Calculated properties

Q: What does GW (G₀W₀@PBEsol) give for TiSiC2 (P63mc, no. 186) (+3% biaxial strain parallel to (0001))?
A: The calculated band gap is 1.76 eV.

Q: What does WC give for Fe3Si (Fm-3m, no. 225) (under 10 GPa pressure)?
A: The density of states within about 0.2 eV of the Fermi level is 0.902 states/eV per atom, the mean Fermi velocity is 1.901 10⁵ m/s, the spin polarisation near the Fermi level is 22.18 % and the largest spin moment on one atom is 2.434 μB.
Experimentally, Fe3Si (Cu2MnAl type, Fm-3m) at ambient pressure has an ordered moment of 2.15 μB (for Fe, Fe II site).

Task: estimate the DFT-PBE result for ScInAl2O6 (R3, no. 146) (uniaxial [0001] strain of -1.5%).
Answer: energy relative to the unstrained cell 1.704 meV/atom and uniaxial stress, positive in tension -3.222 GPa

Q: What does MACE-MPA-0 (machine-learned potential) give for CoAuSn8 (C222, no. 21) (remark: without LO-TO splitting)?
A: The highest zone-center phonon frequency is 178 cm-1.

Task: estimate the DFT-PBE result for ScInN2 (Imma, no. 74).
Answer: density 6.348 g/cm³, mean distance to the nearest neighbour 2.278 Å, lattice constant a 6.557 Å, lattice constant b 9.202 Å and lattice constant c 6.513 Å

Task: estimate the DFT-PBE result for orthorhombic CaH2 (-1.6% biaxial strain parallel to (010)) (remark: doubtful).
Answer: hole mass (harmonic mean over directions) 2.554 m_e

Q: What does PBE+D3(BJ) give for GeS2 (P42/nmc, no. 137)?
A: The bulk modulus is 32 GPa.
In the lab, GeS2 (amorphous) shows a bulk modulus of 13.5 GPa.

Task: estimate the DFT-PBEsol result for Fe4Ni (R-3m, no. 166) (under 4.5 GPa pressure).
Answer: density of states within about 0.2 eV of the Fermi level 1.520 states/eV per atom, spin polarisation near the Fermi level 3.49 % and largest spin moment on one atom 2.026 μB

Q: What does SevenNet-l3i5 (machine-learned potential) give for Mn3Co3GaPb (P4mm)?
A: The formation energy is 0.17 eV/atom.

Q: What does DFT-r2SCAN give for a sheet of BiScSTe2 (+1% biaxial strain in its plane)?
A: The energy relative to the unstrained cell is 1.474 meV/atom and the mean in-plane stress, positive in tension is 0.869 N/m.

Q: What does SCAN give for InGa2PAs2 (I-4m2, no. 119)?
A: The mean electron effective mass is 0.05 m_e.

Task: estimate the DFT-PBEsol result for ScNbS4 (I-4m2, no. 119) (under 3 GPa pressure).
Answer: volume 19.9 Å³/atom

Task: estimate the revPBE result for α-Zr (P63/mmc, no. 194).
Answer: density of states within about 0.2 eV of the Fermi level 1.017 states/eV per atom and mean Fermi velocity 3.289 10⁵ m/s

Q: What does DFT-PBEsol give for IrNiSi2 (Pmm2, no. 25) (+1% biaxial strain parallel to (001))?
A: The volume is 12.6 Å³/atom.

Task: estimate the DFT-PBEsol result for monoclinic GaInO3.
Answer: calculated band gap 1.38 eV
Measurements on it find a band gap of 3.3 eV (β-Ga2O3 type, approximate).

Q: What does DFT-PBE give for CuAlNBr (R3m, no. 160)?
A: The formation energy is 0.07 eV/atom.